First-principles data

Pb2TiRuO6 [I4/m] by DFT-PBEsol → D(E) averaged from about 0.2 eV below to about 0.2 eV above EF 0.584 states/eV per atom
GaSb [Fm-3m] by DFT-PBEsol → D(E) averaged from about 0.2 eV below to about 0.2 eV above EF 0.554 states/eV per atom, average Fermi velocity 11.68 10⁵ m/s, energy relative to the Pm-3m phase -83.52 meV/atom
SiSI2 [C2/m], -3% uniaxial strain parallel to [010] by DFT-PBE → D(E) averaged from about 0.2 eV below to about 0.2 eV above EF 0.375 states/eV per atom
simple cubic Sb by DFT-PBE (remark: doubtful) → D(E) averaged from about 0.2 eV below to about 0.2 eV above EF 0.499 states/eV per atom
LaRh2InBi [I4mm] by DFT-PBE → D(E) averaged from about 0.2 eV below to about 0.2 eV above EF 0.711 states/eV per atom
MoCo2 [Fd-3m], +1.2% (001) biaxial strain by rev-vdW-DF2 → D(E) averaged from about 0.2 eV below to about 0.2 eV above EF 1.734 states/eV per atom, DOS spin polarization near EF -17.66 %, maximum site-projected spin moment 0.535 Bohr magnetons
Ag2Bi [R-3m], on the lattice of Ag2In by DFT-PBEsol → D(E) averaged from about 0.2 eV below to about 0.2 eV above EF 0.309 states/eV per atom, average Fermi velocity 11.65 10⁵ m/s, direction-averaged Drude plasma frequency 8.500 eV, in-plane Drude plasma frequency 8.901 eV, Drude plasma energy ħω_p along the c axis 7.634 eV, ρ × λ (directional average) 9.282 10⁻¹⁶ Ω m²
VO2 [P42/mnm], on the lattice of NbO2 by PW91 → D(E) averaged from about 0.2 eV below to about 0.2 eV above EF 0.640 states/eV per atom, DOS spin polarization near EF 99.99 %, maximum site-projected spin moment 1.164 Bohr magnetons
Sr2TiFeO6 [Fm-3m] by DFT-PBEsol → D(E) averaged from about 0.2 eV below to about 0.2 eV above EF 0.312 states/eV per atom, DOS spin polarization near EF -99.63 %, maximum site-projected spin moment 1.528 Bohr magnetons
rutile WO2 [P42/mnm] by SCAN → D(E) averaged from about 0.2 eV below to about 0.2 eV above EF 0.225 states/eV per atom
Ge2InSbTe5 [P3m1], -1.6% uniaxial strain parallel to [1-100] by rev-vdW-DF2 → D(E) averaged from about 0.2 eV below to about 0.2 eV above EF 0.327 states/eV per atom, E(ε) − E(0) 1.137 meV/atom, uniaxial stress (+ tensile, − compressive) -0.696 GPa
CoAuNi2Si4 [Pm], -2% (001) biaxial strain by DFT (LDA) → D(E) averaged from about 0.2 eV below to about 0.2 eV above EF 0.321 states/eV per atom
Hf2CN [P4/mmm], under 8 GPa by DFT (LDA) → D(E) averaged from about 0.2 eV below to about 0.2 eV above EF 0.217 states/eV per atom, average Fermi velocity 9.036 10⁵ m/s
WTi4C5 [R-3m], -2.25% (0001) biaxial strain by LAK → D(E) averaged from about 0.2 eV below to about 0.2 eV above EF 0.176 states/eV per atom, E(ε) − E(0) 21.14 meV/atom, half-trace of the in-plane stress tensor (compression negative) -15.13 GPa
CaSnSe2Te, 2D sheet, lattice fixed to that of PbSnSe2Te by rev-vdW-DF2 → D(E) averaged from about 0.2 eV below to about 0.2 eV above EF 0.869 states/eV per atom
ordered Hf0.5Zr0.5SeTe [P-3m1], +3% (0001) biaxial strain by rev-vdW-DF2 → D(E) averaged from about 0.2 eV below to about 0.2 eV above EF 0.263 states/eV per atom, E(ε) − E(0) 15.41 meV/atom, half-trace of the in-plane stress tensor (compression negative) 2.735 GPa
FeB-type YPt [Pnma], +2.4% uniaxial strain parallel to [001] by WC+SOC → D(E) averaged from about 0.2 eV below to about 0.2 eV above EF 0.616 states/eV per atom
LaNiAg [P-62m] by DFT-PBEsol → D(E) averaged from about 0.2 eV below to about 0.2 eV above EF 0.572 states/eV per atom
TaNbMo3Mn [R3m] by DFT (LDA) → D(E) averaged from about 0.2 eV below to about 0.2 eV above EF 1.314 states/eV per atom, DOS spin polarization near EF 7.68 %, maximum site-projected spin moment 0.779 Bohr magnetons
ordered Ba0.5Ca0.5NbO3 [Fm-3m], lattice fixed to that of BaSrNb2O6 by vdW-DF-cx → D(E) averaged from about 0.2 eV below to about 0.2 eV above EF 0.256 states/eV per atom, shear modulus (VRH average) 87.68 GPa, polycrystalline Young's modulus (Hill) 225.7 GPa, elastic tensor component C11 350.4 GPa, elastic tensor component C12 89.93 GPa, elastic tensor component C44 66.94 GPa
CrTaS4 [P-6m2], +4.5% equibiaxial strain in (0001), other strain components zero by DFT-r2SCAN → D(E) averaged from about 0.2 eV below to about 0.2 eV above EF 0.581 states/eV per atom
CuMnP [P4/nmm], -2.4% uniaxial strain along [100] by WC → D(E) averaged from about 0.2 eV below to about 0.2 eV above EF 0.285 states/eV per atom, maximum site-projected spin moment 2.940 Bohr magnetons
VWO4 [I-4m2] by vdW-DF-C09 → D(E) averaged from about 0.2 eV below to about 0.2 eV above EF 0.335 states/eV per atom
TiWCu2 [Pmm2], lattice fixed to that of TiTaCu2 by RPBE → D(E) averaged from about 0.2 eV below to about 0.2 eV above EF 0.851 states/eV per atom, average Fermi velocity 3.563 10⁵ m/s
Ta4Ge3C [P-43m] by LAK → D(E) averaged from about 0.2 eV below to about 0.2 eV above EF 0.433 states/eV per atom
InC [Fm-3m] by DFT-PBEsol → D(E) averaged from about 0.2 eV below to about 0.2 eV above EF 0.506 states/eV per atom, average Fermi velocity 7.995 10⁵ m/s, shear modulus (VRH average) 64.70 GPa, polycrystalline Young's modulus (Hill) 168.8 GPa, elastic tensor component C11 248.1 GPa, elastic tensor component C12 92.09 GPa
Pt [Fm-3m] by DFT-PBE → D(E) averaged from about 0.2 eV below to about 0.2 eV above EF 1.878 states/eV per atom, average Fermi velocity 4.066 10⁵ m/s, shear modulus (VRH average) 56.87 GPa, polycrystalline Young's modulus (Hill) 158.7 GPa, elastic tensor component C11 312.9 GPa, elastic tensor component C12 222.9 GPa; vs measured: shear modulus 60.9 GPa (fcc), Young's modulus 169 GPa (polycrystal, 293 K, annealed at 700 C, dynamic), C11 346.7 GPa (single crystal, 300 K), C12 250.7 GPa (cubic, single crystal)
IrNiGeSi [Pm] by DFT-PBE → D(E) averaged from about 0.2 eV below to about 0.2 eV above EF 0.381 states/eV per atom
HfSiC2 [P-6m2] by r2SCAN+rVV10 → D(E) averaged from about 0.2 eV below to about 0.2 eV above EF 0.159 states/eV per atom, average Fermi velocity 5.051 10⁵ m/s
ReWS4 [P-6m2] by DFT-PBE → D(E) averaged from about 0.2 eV below to about 0.2 eV above EF 0.583 states/eV per atom
ZrMo3N4 [Cmmm] by DFT-PBE → D(E) averaged from about 0.2 eV below to about 0.2 eV above EF 0.612 states/eV per atom
WC-type NbN [P-6m2] by MS2 → D(E) averaged from about 0.2 eV below to about 0.2 eV above EF 0.087 states/eV per atom